First-principles data

DFT (PBE) gives the (110) surface of Ti2Cd (space group I4/mmm) (10.1 Å film) a mean distance to the nearest neighbour of 2.813 Å, a distance between the film's outermost nuclei of 8.453 Å and a shortest distance between two atoms of 2.743 Å.
DFT (PBE) gives a slab cut parallel to the (110) plane of Mo (t ≈ 9 Å, outermost Mo atoms replaced with Ta) a mean distance to the nearest neighbour of 2.731 Å, a height between the outermost atoms of 6.744 Å and a distance from a replaced site to the nearest atom of the rest of the film of 2.761 Å.
DFT-LDA gives the (001) surface of rock-salt NaF (space group No. 225) (11.3 Å thick film) a mean distance to the nearest neighbour of 2.245 Å, a distance between the film's outermost nuclei of 9.016 Å and a shortest distance between two atoms of 2.241 Å.
DFT (PBEsol) gives the (001) surface of ZrPt (space group Cmcm) (12.8 Å film) a mean distance to the nearest neighbour of 2.706 Å, a distance between the film's outermost nuclei of 10.52 Å and a shortest distance between two atoms of 2.676 Å.
DFT (PBEsol) predicts that the (100) surface of Pd2GeSi (space group P21) (14.8 Å film) has a mean distance to the nearest neighbour of 2.473 Å, a distance between the film's outermost nuclei of 13.45 Å and a shortest distance between two atoms of 2.397 Å.
DFT (PBE) predicts that the (11-20) surface of ordered Cd0.5Zn0.5Te (space group No. 160) (4.5 Å thick film) has a mean distance to the nearest neighbour of 2.653 Å, a distance between the film's outermost nuclei of 2.948 Å and a shortest distance between two atoms of 2.597 Å.
DFT (PBEsol) gives the (11-20) surface of NaSnS2 (space group No. 166) (3.8 Å thick film) a mean distance to the nearest neighbour of 2.527 Å, a distance between the film's outermost nuclei of 1.888 Å and a shortest distance between two atoms of 2.450 Å.
PBE+D3(BJ) gives an atomically thin sheet of 1T-SnSSe (5-layer) a mean distance to the nearest neighbour of 2.642 Å, a height between the outermost atoms of 26.79 Å and a mean spacing of the layers of 5.928 Å.
r2SCAN meta-GGA predicts that the (010) surface of YCN (space group C2/m) (3.7 Å film) has a mean distance to the nearest neighbour of 1.604 Å, a distance between the film's outermost nuclei of 2.271 Å and a shortest distance between two atoms of 1.258 Å.
DFT (PBE) predicts that the (010) surface of SrZrGaSb (space group No. 38) (8.4 Å thick film) has a mean distance to the nearest neighbour of 2.883 Å, a distance between the film's outermost nuclei of 7.475 Å and a shortest distance between two atoms of 2.651 Å.
DFT (PBEsol) gives the (010) surface of α-ZrSi (space group Pnma) (9.4 Å film) a mean distance to the nearest neighbour of 2.547 Å, a distance between the film's outermost nuclei of 7.650 Å and a shortest distance between two atoms of 2.400 Å.
DFT (PBE) gives the (10-10) surface of MgSiP2 (space group No. 166) (7.1 Å thick film) a mean distance to the nearest neighbour of 2.385 Å, a distance between the film's outermost nuclei of 6.815 Å and a shortest distance between two atoms of 2.231 Å.
r2SCAN meta-GGA gives the (0001) surface of ThCd3 (space group No. 194) (7.3 Å thick film) a mean distance to the nearest neighbour of 3.125 Å, a distance between the film's outermost nuclei of 5.034 Å and a shortest distance between two atoms of 3.094 Å.
DFT (PBE) predicts that the (110) surface of cubic InP (space group No. 216) (12.6 Å thick film) has a mean distance to the nearest neighbour of 2.559 Å, a distance between the film's outermost nuclei of 11.00 Å and a shortest distance between two atoms of 2.541 Å.
DFT (PBEsol) gives the (110) surface of L21 TiFe2Sn (6.3 Å thick film) (remark: doubtful) a mean distance to the nearest neighbour of 2.480 Å, a distance between the film's outermost nuclei of 4.737 Å and a shortest distance between two atoms of 2.413 Å.
DFT (PBE) predicts that the (101) surface of Sc2Co (space group No. 140) (6.3 Å thick film) has a mean distance to the nearest neighbour of 2.511 Å, a distance between the film's outermost nuclei of 4.703 Å and a shortest distance between two atoms of 2.430 Å.
DFT (PBE) predicts that the (010) surface of MgSiSb2 (space group No. 33) (13.5 Å thick film) has a mean distance to the nearest neighbour of 2.639 Å, a distance between the film's outermost nuclei of 12.36 Å and a shortest distance between two atoms of 2.483 Å.
DFT (PBEsol) predicts that the (010) surface of Ti2CN (space group No. 12) (7.5 Å thick film) has a mean distance to the nearest neighbour of 2.038 Å, a distance between the film's outermost nuclei of 6.073 Å and a shortest distance between two atoms of 1.970 Å.
DFT (PBE) gives the (001) surface of PtSnSe (space group P213) (6.4 Å film) a mean distance to the nearest neighbour of 2.537 Å, a distance between the film's outermost nuclei of 4.490 Å and a shortest distance between two atoms of 2.501 Å.
DFT (PBEsol) predicts that a slab cut parallel to the (10-10) plane of ZrN (t ≈ 11 Å, outermost N atoms replaced with C) has a mean distance to the nearest neighbour of 2.254 Å, a height between the outermost atoms of 9.693 Å and a distance from a replaced site to the nearest atom of the rest of the film of 2.202 Å.
r2SCAN meta-GGA gives the (001) surface of W2MoSi6 (space group No. 21) (13.2 Å thick film) a mean distance to the nearest neighbour of 2.497 Å, a distance between the film's outermost nuclei of 11.10 Å and a shortest distance between two atoms of 2.433 Å.
DFT (PBE) predicts that an atomically thin sheet of TiSnSeS3 has a mean distance to the nearest neighbour of 2.488 Å, a height between the outermost atoms of 3.035 Å, a lattice constant a of 3.552 Å, a lattice constant b of 6.409 Å, a mean distance from S to its 3 nearest neighbours of 2.528 Å and a mean distance from Se to its 3 nearest neighbours of 2.678 Å.
r2SCAN meta-GGA gives the (10-10) surface of ZrSiC2 (space group No. 186) (14.2 Å thick film) a mean distance to the nearest neighbour of 1.942 Å, a distance between the film's outermost nuclei of 13.98 Å and a shortest distance between two atoms of 1.785 Å.
DFT (PBE) predicts that the (001) surface of IrCoSi2 (space group P21) (4.6 Å film) has a mean distance to the nearest neighbour of 2.333 Å, a distance between the film's outermost nuclei of 2.883 Å and a shortest distance between two atoms of 2.288 Å.
DFT (PBEsol) gives the (11-20) surface of ordered Mg0.5Zn0.5Te (space group No. 160) (8.8 Å thick film) a mean distance to the nearest neighbour of 2.637 Å, a distance between the film's outermost nuclei of 7.366 Å and a shortest distance between two atoms of 2.575 Å.
DFT (PBE) predicts that the (001) surface of Cu3Al (space group No. 59) (4.6 Å thick film) has a mean distance to the nearest neighbour of 2.508 Å, a distance between the film's outermost nuclei of 2.655 Å and a shortest distance between two atoms of 2.505 Å.
DFT (PBE) predicts that the (010) surface of ordered Hf0.5Ti0.5Si (space group No. 11) (3.7 Å thick film) has a mean distance to the nearest neighbour of 2.542 Å, a distance between the film's outermost nuclei of 2.145 Å and a shortest distance between two atoms of 2.415 Å.
DFT (PBE) gives the (11-20) surface of ordered ZnS0.5Te0.5 (space group No. 160) (8.2 Å thick film) a mean distance to the nearest neighbour of 2.390 Å, a distance between the film's outermost nuclei of 7.082 Å and a shortest distance between two atoms of 2.291 Å.
DFT (PBE) gives a slab cut parallel to the (110) plane of GaCo (t ≈ 12 Å, outermost Ga atoms replaced with Ti) a mean distance to the nearest neighbour of 2.468 Å, a height between the outermost atoms of 10.47 Å and a distance from a replaced site to the nearest atom of the rest of the film of 2.508 Å.
DFT (PBEsol) gives the (010) surface of TaW (space group No. 35) (6.9 Å thick film) a mean distance to the nearest neighbour of 2.725 Å, a distance between the film's outermost nuclei of 4.635 Å and a shortest distance between two atoms of 2.692 Å.
r2SCAN meta-GGA gives the (010) surface of NiNbO4 (space group No. 13) (10.9 Å thick film) a mean distance to the nearest neighbour of 1.880 Å, a distance between the film's outermost nuclei of 9.825 Å and a shortest distance between two atoms of 1.811 Å.
DFT (PBE) gives the (001) surface of Cu2NiSn (space group No. 63) (4.3 Å thick film) a mean distance to the nearest neighbour of 2.541 Å, a distance between the film's outermost nuclei of 2.736 Å and a shortest distance between two atoms of 2.508 Å.